Within PBEsol, BaIn2Se4 (I422) is found to have a mean high-frequency relative permittivity of 6.840 and an orientationally averaged refractive index in the long-wavelength limit of 2.615.
SrMgO2 (P3121) was studied in MACE-MPA-0 (machine-learned potential), where its average volume per atom equals 15.7 A^3/atom.
Within LDA, YZrPt (P4/nmm) is found to have a ΔH_f of -0.80 eV per atom.
ordered Sn0.125Si0.875 (Cm) (-0.8% biaxial strain in the (001) plane) was studied in PBEsol (remark: without LO-TO splitting), where its highest optical phonon frequency at Γ equals 506 cm^-1.